{"formula": "BaCa2In2Mg2", "sg": "R-3m, rhombohedral", "case": "Ge_{In} center, 1 of 8 replaced", "xc": "r2SCAN meta-GGA", "lattice parameter along the a axis [Å]": 5.097, "c lattice constant [Å]": 30.29, "average distance from the dopant site to its 3 nearest neighbors [Å]": 2.918, "relative change in volume per atom [%]": -2.119}
{"formula": "Nb3Ni4Ti", "sg": "I4mm, tetragonal", "xc": "DFT (PBEsol)", "longitudinal sound velocity vl (polycrystalline) [km/s]": 5.966, "aggregate shear-wave velocity VS [km/s]": 2.991, "θD^el [K]": 416.0}
{"formula": "CsCl-type HfRu(110) slab", "case": "4.5 Å slab", "xc": "r2SCAN meta-GGA", "mean NN distance [Å]": 2.635, "height difference between the highest and lowest nuclei in the film [Å]": 2.215, "shortest interatomic distance [Å]": 2.635}
{"formula": "Ga6InN7", "sg": "R3, rhombohedral", "case": "v_{Ga}^{0} center (site 2 of 2), 28-atom simulation cell", "xc": "HSE06 hybrid DFT", "theoretical energy of the lowest unoccupied state relative to the highest occupied state [eV]": 1.045, "total spin moment ms of the cell [μB]": 3, "largest on-site spin moment [μB]": 0.554}
{"formula": "LaMg2Pt(010) slab", "sg": "Cmcm, orthorhombic", "case": "15.5 Å slab", "xc": "r2SCAN meta-GGA", "mean NN distance [Å]": 2.836, "height difference between the highest and lowest nuclei in the film [Å]": 14.41, "shortest interatomic distance [Å]": 2.762}
{"formula": "RuIr2NiAl4", "sg": "P4mm", "case": "(110) surface, 10.5 Å film", "xc": "BLYP", "WF [eV]": 4.3}
{"formula": "zinc-blende CSn", "sg": "F-43m, cubic", "xc": "vdW-DF-cx", "V/N [Å³/atom]": 16}
{"formula": "Ba3Mn2O9W", "sg": "P-3m1, trigonal", "xc": "r2SCAN+rVV10", "theoretical energy of the lowest unoccupied state relative to the highest occupied state [eV]": 0.000}
{"formula": "CHf3Sb", "sg": "Cmcm, orthorhombic", "xc": "HSE06 hybrid DFT", "DOS near EF (about ±0.2 eV) [states/eV per atom]": 0.327}
{"formula": "delafossite CoO2Pd", "case": "Rh_{Pd} center, 14.3% Rh-doped", "xc": "r2SCAN meta-GGA", "lattice parameter along the a axis [Å]": 2.820, "c lattice constant [Å]": 17.75, "average distance from the dopant site to its 2 nearest neighbors [Å]": 1.996, "relative change in volume per atom [%]": -0.424}
{"formula": "AlNbTiW", "sg": "F-43m, cubic", "xc": "DFT (PBEsol)", "DOS near EF (about ±0.4 eV) [states/eV per atom]": 0.621}
{"formula": "MoSe8TiW2", "sg": "Pmm2, orthorhombic", "case": "W_{i}^{0} center, 24-atom simulation cell", "xc": "MS-PBEl", "remark": "doubtful: the cells may differ in a second way, such as a distortion that only some of them made, so their differences needn't come from the stated change", "DOS near EF (about ±0.4 eV) [states/eV per atom]": 0.365}
{"formula": "La3Ag2Al7", "sg": "R-3m", "case": "neutral Al-on-Ag antisite, 48-atom cell, from the pure elements", "xc": "r2SCAN+D4", "energy of formation [eV]": 0.3}
{"formula": "B2Ir2LaN", "sg": "I4/mmm, tetragonal", "case": "Pb_{Ir} center, 1 of 10 replaced", "xc": "rev-vdW-DF2", "remark": "doubtful: it includes the strain energy of another functional's geometry", "substitutional energy [eV]": 4.8}
{"formula": "B2MoNi", "case": "(001) slab, thickness ≈ 13 Å, indices referred to the ordered cell", "xc": "vdW-DF", "WF [eV]": 4.2}
{"formula": "Al8Fe4Hf", "sg": "I4/mmm, tetragonal", "case": "Zn_{Al} center (12-fold site), 1 of 32 replaced", "xc": "DFT (PBEsol)", "substitutional energy [eV]": 0.6}
{"formula": "Bi3GaO6", "sg": "P2_1/c, monoclinic", "case": "N_{O} center (site 2 of 3), 1 of 24 replaced", "xc": "DFT (PBEsol)", "substitutional energy [eV]": 4.3}
{"formula": "Cd3S3Se2Zn2(100) slab", "sg": "Imm2, orthorhombic", "case": "8.1 Å slab", "xc": "HSE06 hybrid DFT", "electron affinity (EA) [eV]": 3.8}
{"formula": "MgBiO3", "sg": "R-3", "case": "(11-20) surface, 8.4 Å film", "xc": "r2SCAN meta-GGA", "E_surf [J/m^2]": 0.9}
{"formula": "Cd6SSe2Te3", "sg": "Pmm2", "case": "neutral S interstitial, 24-atom cell, from the pure elements", "xc": "DFT (PBEsol)", "energy of formation [eV]": 0.8}
{"formula": "Al3Ga4InMn4", "sg": "Imm2, orthorhombic", "xc": "DFT (PBEsol)", "heat of formation [eV/atom]": -0.1}
{"formula": "BiHf2Ni2Sb", "sg": "C2/m, monoclinic", "xc": "r2SCAN+D3(BJ)", "⟨dNN⟩ for Bi [Å]": 2.724, "⟨dNN⟩ for Sb [Å]": 2.577}
{"formula": "CIn2Ni6", "sg": "Fm-3m, cubic", "xc": "r2SCAN meta-GGA", "lattice parameter along the a axis [Å]": 7.519, "theoretical density [g/cm3]": 9.278, "mean NN distance [Å]": 2.066, "shortest interatomic distance [Å]": 1.897}
{"formula": "GeLa2Ni2Si", "sg": "P-6m2, hexagonal", "xc": "MACE-MPA-0 (machine-learned potential)", "Voigt–Reuss–Hill shear modulus [GPa]": 22.39, "Hill-averaged Young's modulus [GPa]": 61.13, "single-crystal elastic constant C11 [GPa]": 113.7, "single-crystal elastic constant C12 [GPa]": 79.68, "single-crystal elastic constant C13 [GPa]": 50.59, "single-crystal elastic constant C33 [GPa]": 100.7}